Simulation summary

1. low-density amorphous InGaZnO₄ (4.75 g/cm³), Zn atom (bonded to 5 O; to 4 O without the defect; 3.53 Å from the defect) at an O vacancy holding one H (charge +1; as H on metal; the missing O was bonded to 2 Ga and 1 Zn; nearest metals Zn at 2.0 Å, Ga at 2.5 Å, Ga at 3.3 Å, In at 3.6 Å and In at 3.7 Å): r2SCAN (remark: not checked against measurements; a learned potential made the glass; includes a lasting rearrangement of the glass; without the cell's charged background, about 0.2 eV higher per unit of positive charge; with the core hole its sign may differ) ΔEB(Zn 1s, initial state) with respect to the pristine-film Zn average -0.08 eV, change in the atom's initial-state Zn 1s binding energy on introducing the defect -0.27 eV